Simulation summary

r2SCAN meta-GGA run on Mn2ZnC (space group R3m) finished: magnetization M = 0.00 Bohr magnetons per atom
r2SCAN meta-GGA run on W2RhPt2 (space group C2/m) finished: D(EF) = 0.70 per eV per atom
r2SCAN meta-GGA run on Mg2Zr3PdPt2Al (space group Amm2) finished: magnitude of CQ(Pd) = 76.6 MHz, highest-frequency Pd NQR line = 22.4 MHz, principal component of the electric field gradient at the aluminum site = 0.57 ×10²¹ V/m², asymmetry parameter of the electric field gradient at Al = 0.71, magnitude of CQ(Al) = 2.02 MHz, highest-frequency Al NQR line = 0.561 MHz
r2SCAN meta-GGA run on intermetallic Ti6NbIr5 (space group Cmmm) finished: imaginary part of the interband dielectric function at 3 eV = 17, imaginary part of the interband dielectric function at 5 eV = 14
r²SCAN shifted to the HSE06 gap run on strontium palladium titanium oxide Sr4PdTi3O12 (space group P-1) finished: n (E ∥ c, λ = 589 nm) = 2.52, refractive index for 589 nm light polarised at an angle of 31° to the a-axis = 2.58, index of refraction at 589 nm along a principal axis tilted 31° from b = 2.58
r2SCAN meta-GGA run on intermetallic HfRh2Ag (space group P4/mmm) finished: average interband dielectric loss factor ε″ over the 800–2500 nm band = 21
r2SCAN meta-GGA run on intermetallic Ca4Pd (space group I41/amd) finished: unscreened intraband plasma energy = 2.88 eV, lowest plasmon energy = 8.95 eV, Q_LSP (−ε′/ε″) at 633 nm = 1.8, solar absorptance αs (opaque) = 29 %, luminous transmittance T_lum for a 10 nm thin film = 61 %, spectral extent of optical hyperbolicity = 0.00 eV
r²SCAN+rVV10 run on calcium tin selenide CaSn2Se3 (space group P-3m1) finished: C11 = 93.2 GPa, C12 = 28.1 GPa, C13 = 41.5 GPa, C33 = 84.6 GPa, C44 = 46.9 GPa, C14 = 18.4 GPa
r²SCAN + SOC run on potassium pentafluoroaluminate (K2AlF5) (space group P4/mmm) finished: spin-splitting energy ΔE (VB) = 0.00 meV, k-linear spin-splitting coefficient of the valence band = 0.00 eV Å, CB spin splitting = 0.00 meV, SOC-induced spin-splitting parameter α (conduction band) = 0.00 eV Å
r2SCAN meta-GGA run on lanthanum indium nitride La7In3N2 (space group Cmmm) finished: L* value = 79, CIELAB a* = 1, b* value = 8, CIE 1976 a,b chroma = 8
r2SCAN meta-GGA run on Zr3Ni4Sb2As2 (space group I-42m) finished: electron effective mass for density of states calculations = 0.60 m0, conduction band effective density of states Nc at 300 K = 1.2e+19 per cm³, energy separation to the next conduction band = 0.06 eV, effective mass (holes) = 1.1 m0, DOS effective mass m*_DOS (holes) = 2.0 m0, hole effective density of states (Nv) at 300 K = 7.2e+19 per cm³
r2SCAN meta-GGA run on ZrV4Mo5 (space group P4/mmm) finished: average Bader charge of Zr = 0.98 e, average Bader charge of V = 0.64 e, average Bader charge of Mo = -0.71 e
r2SCAN meta-GGA run on magnesium germanium phosphide (MgGeP2) (space group P-4m2) finished: Ge 4s orbital occupancy per atom = 1.3, band center ε_4s − E_VBM of occupied Ge states = -9.80 eV, Ge 4p orbital occupancy per atom = 2.4, P 3p orbital occupancy per atom = 4.1, band center ε_3p − E_VBM of occupied P states = -2.54 eV
r2SCAN meta-GGA run on Pd6Sb2As (space group P-62m) finished: average Bader charge of Pd = -0.17 e, average Bader charge of Sb = 0.49 e, average Bader charge of As = 0.05 e
r2SCAN meta-GGA run on BiRhO3 (space group Pnma) finished: C11 = 296 GPa, C12 = 152 GPa, C13 = 172 GPa, C22 = 328 GPa, C23 = 121 GPa, C33 = 249 GPa
r²SCAN+rVV10 run on barium silver americium selenide BaAgAmSe3 (space group Cmcm) finished: resistivity–mean free path product along the worst axis = 161 ×10⁻¹⁶ Ω m², current spin polarisation P = 100 %
r²SCAN+rVV10 shifted to the HSE06 gap run on Sn(SO4)2·2H2O (space group P21/c) finished: threshold energy for direct absorption of 1 per micrometer = 6.26 eV, calculated absorption edge offset above Eg = 0.49 eV, threshold energy for direct absorption of 10 per micrometer = 6.69 eV, direct-transition absorption coefficient α(589 nm) = 0.00 per μm, η_max of an ideal 0.5 μm thick solar cell (direct transitions only) = 0.0 %
r2SCAN meta-GGA run on CaPtGaSn (space group Cmc21) finished: C11 = 161 GPa, C12 = 49.7 GPa, C13 = 86.7 GPa, C22 = 107 GPa, C23 = 29.9 GPa, C33 = 111 GPa
r2SCAN meta-GGA run on intermetallic NiIr2 (space group Cm) finished: resistivity–mean free path product along the worst axis = 12.8 ×10⁻¹⁶ Ω m², current spin polarisation P = 10 %
HSE06 hybrid DFT run on manganese tin oxide Mn3SnO8 (space group P63mc) finished: calculated smallest direct band-gap energy Eg,dir = 3.38 eV, calculated energy gap including spin-orbit interaction = 3.35 eV
r²SCAN+rVV10 run on AcSeI (space group P4/nmm) finished: shortest Ac–Se bond length = 3.10 Å, shortest Ac–I bond length = 3.57 Å
r2SCAN meta-GGA run on titanium bismuth sulfide Ti2BiS (space group R-3m) finished: S 3p orbital occupancy per atom = 4.5, EF-referenced center of mass of the occupied S 3p partial DOS = -6.28 eV
r²SCAN+rVV10 shifted to the HSE06 gap run on C7H4Ag2O6S (space group C2/c) finished: long-wavelength index of refraction = 1.88, electronic contribution to the dielectric constant = 3.55, n at 589 nm = 1.93, Δn (long-wavelength limit) = 0.192, birefringence at a wavelength of 589 nm = 0.222, Abbe no. = 24
r²SCAN+rVV10 run on C14H12BrF3O2 (space group P21) finished: average Bader charge of C = 0.27 e, average Bader charge of H = 0.06 e, average Bader charge of O = -1.19 e, average Bader charge of Br = -0.08 e, average Bader charge of F = -0.67 e
r2SCAN meta-GGA run on intermetallic Sc2Nb (space group C2/m) finished: atomic volume = 21.9 Å³ per atom
r2SCAN meta-GGA run on Gd2Rh2Pb (space group Cmmm) finished: DOS(EF) (with SOC) = 0.64 per eV per atom
r²SCAN+U run on BFO (BiFeO3) (space group C2/m) finished: electron effective mass for density of states calculations = 6.1 m0, conduction band effective density of states Nc at 300 K = 3.8e+20 per cm³, spacing of the two lowest conduction bands in the spin channel of the CBM = 0.05 eV, effective mass (holes) = 1.8 m0, DOS effective mass m*_DOS (holes) = 2.4 m0, hole effective density of states (Nv) at 300 K = 9.2e+19 per cm³
r²SCAN+rVV10 run on rubidium sodium silver chloride RbNaAg2Cl4 (space group I222) finished: shortest Ag–Cl bond length = 2.43 Å, shortest Na–Cl bond length = 2.66 Å, shortest Rb–Cl bond length = 3.26 Å
r²SCAN+U run on Li12Mo5O17 (space group P-1) finished: C44 = 63.0 GPa, C55 = 80.2 GPa, C66 = 88.3 GPa, C14 = -0.6 GPa, C15 = -11.9 GPa, C16 = 9.2 GPa
r2SCAN meta-GGA run on vanadium nickel boride VNi2B4 (space group Immm) finished: C11 = 568 GPa, C12 = 162 GPa, C13 = 150 GPa, C22 = 457 GPa, C23 = 153 GPa, C33 = 599 GPa
r2SCAN meta-GGA run on lanthanum palladium silicide La2Pd5Si3 (space group Cmc21) finished: Si 3p orbital occupancy per atom = 2.8, EF-referenced center of mass of the occupied Si 3p partial DOS = -3.26 eV
r2SCAN meta-GGA run on intermetallic TiCoRhZn (space group F-43m) finished: G = 79.2 GPa, tensile modulus = 208 GPa, Poisson's coefficient ν = 0.31, volumetric mass density = 8.79 g/cc, inverse volume compressibility = 182 GPa, universal anisotropy index A^U = 0.67